Computed values

## Ga_As substitutional defect near the Al₂O₃/In₀.₅Ga₀.₅As(001) interface (cation-terminated In₀.₅Ga₀.₅As face), In₀.₅Ga₀.₅As side of interface 1 (upper cation-terminated (001) face, against Al₂O₃), 2.6 Å deep, coordinated by 2 Ga + 2 In
HISS results
remark: one site in one model; one charge is only metastable; includes a wider rearrangement of the stack; not converged with the cell's size; its depth differs with its charge; the same calculation in HSE06 missed its lab check
+1/0 trap level above the In₀.₅Ga₀.₅As valence band edge: -0.22 eV